DFT results

* a-InGaZnO$_{4}$ obtained at a quenching rate of 270 K ps⁻¹, O atom (bonded to 2 In and 1 Ga at 1.82 to 2.18 Å), defect-free, quenched sample 1: LAK on r2SCAN geometries (remark: such values missed their lab check; a learned potential made the glass) ¹⁷O QCC (C_Q) 5.41 MHz